interstitial C near the interface of SiO2 on the polar faces of 4H-SiC (model 3), 0.6 Å into the amorphous SiO2 from interface 2, the C face, (000-1), of 4H-SiC against SiO2, bonded to 1 C + 1 O at charge +2, bonded to 1 C + 1 H + 1 O + 1 Si at charge -2 by HISS (remark: one site in one model; one charge is only metastable; includes a wider rearrangement of the stack; a charge may be bound only by the small cell; the same calculation in HSE06 missed its lab check) → 0/-1 trap level above the valence band edge of 4H-SiC 4.16 eV